Simulation summary

- TaMoSe4 [Cm], isolated sheet, 1-layer slab: r²SCAN+rVV10 heat of formation -0.75 eV per atom
- PtCoOSe [R3m], (11-20) surface plane, thickness t = 9.4 Å: DFT (PBE) surface energy σ 0.44 J m-2
- Zn3SeTe2 [P3m1], (11-20) surface plane, thickness t = 8.5 Å: HSE06@PBE calculated energy band gap 2.56 eV
- OsRuFe6C8 [R3]: vdW-DF-cx (remark: doubtful: the gap is so narrow that the bands may be inverted) direction-averaged hole mass mh (harmonic mean) 1.621 m_e